Calculated properties

formula & symmetry & case & theory & remark & result \\
\hline
YPtAuAg & I-4m2 & - & PET-OMat-S (machine-learned potential) & - & bulk modulus 116 GPa \\
MnPd5 & P-62m & +4.5% shear strain between [1-100] and [11-20] & hybrid DFT (HSE06) & not the ground state & density of states within about 0.2 eV of the Fermi level 0.515 states/eV per atom; spin polarisation near the Fermi level -59.05 %; largest spin moment on one atom 4.485 μB; energy relative to the unstrained cell 4.818 meV/atom; shear stress 2.248 GPa \\